DFT results

Within r²SCAN, Cd2TeSe (R3m) is found to have a bulk modulus B_0 of 45 GPa.

Within r²SCAN+rVV10, SnHPO3 (Cc) is found to have a bulk modulus B_0 of 22 GPa.

Within r²SCAN+rVV10, cadmium zinc selenide (CdZn₃Se₄) (I4̄2m) is found to have a bulk modulus B_0 of 64 GPa.

Within r²SCAN, Hf2TiAl (I4/mmm) is found to have a bulk modulus B_0 of 108 GPa.

WBa₂O₂N₂ (P2₁/c) was studied in r²SCAN, where its bulk modulus B_0 equals 69 GPa.

Within r²SCAN, niobium cobalt silicide (NbCoSi₂) (Pbam) is found to have a bulk modulus B_0 of 214 GPa.

Within PBEsol, K4GaNbN4 (Pban) is found to have a bulk modulus B_0 of 49 GPa.

Au₅Zn intermetallic (R32) was studied in r²SCAN, where its bulk modulus B_0 equals 148 GPa.

Within r²SCAN, thorium zirconium oxide (ThZr₂O₆) (C2/m) is found to have a bulk modulus B_0 of 142 GPa.

Within r²SCAN+U, Mg7Fe2O9 (C2) is found to have a bulk modulus B_0 of 164 GPa.

Within r²SCAN+U, Mg3V2O5 (C2/m) is found to have a bulk modulus B_0 of 174 GPa.

Within r²SCAN, dysprosium cobalt silicide (DyCoSi) (Pnma) is found to have a bulk modulus B_0 of 96 GPa.